Hf3SSe4Te in P3m1, ε_[11-20] = -1%, uniaxial by LDA+SOC → DOS near E_F (about ±0.2 eV) 0.188 states/eV per atom
LaReSi2 in Cmcm by LDA → DOS near E_F (about ±0.2 eV) 0.563 states/eV per atom
MoRu3Si4 in R3 by r²SCAN+SOC → DOS near E_F (about ±0.2 eV) 0.584 states/eV per atom
TiTaSi2 in P2/m, using the TiTaAl2 cell parameters by HISS → DOS near E_F (about ±0.2 eV) 0.616 states/eV per atom, mean Fermi velocity ⟨v_F⟩ 5.273 10⁵ m/s
CoGaSn in F-43m by GGA-PBEsol → DOS near E_F (about ±0.2 eV) 0.666 states/eV per atom, mean Fermi velocity ⟨v_F⟩ 6.058 10⁵ m/s, Hill-averaged shear modulus G_H 45.74 GPa, Hill-averaged Young's modulus 121.8 GPa, C11 183.1 GPa, C12 89.69 GPa
TiPd4 in I4/m by HSE06 → DOS near E_F (about ±0.2 eV) 0.729 states/eV per atom
CaAg2Ge2 in I4/mmm, -1% uniaxial strain along [110] by revTPSS → DOS near E_F (about ±0.2 eV) 0.296 states/eV per atom
PdCu in C2/m, on the lattice of PdAu by GGA-PBEsol → DOS near E_F (about ±0.2 eV) 0.707 states/eV per atom, mean Fermi velocity ⟨v_F⟩ 3.561 10⁵ m/s